At the r²SCAN level, TlUO<sub>3</sub> (thallium uranium oxide) (Pm-3m) shows a modulus of rigidity (G) of 64 GPa and an E-modulus of 169 GPa.
At the r2SCAN+rVV10 level, the intermetallic LaAgIn<sub>5</sub> (1 1 1) surface (P4/mmm) shows a surface formation energy of 0.82 J/m².